Simulation summary

| Compound | Symmetry | Theory | Bulk modulus B0 [GPa] |
|---|---|---|---|
| LiVO₃ | R3̄, No. 148 | r²SCAN | 101 |